Within PBEsol, AsCsSr [P4/nmm] is found to have an elastic Debye temperature of 139.2 K. F6GaLiSn [P312] was studied in PBEsol, where its elastic Debye temperature equals 326.2 K. Within r2SCAN, Co2In3Ni [C2/m] is found to have an elastic Debye temperature of 282.0 K. Within PET-OMat-S (machine-learned potential), Cu4ScSi4Y3 [C2/m] is found to have an elastic Debye temperature of 431.8 K.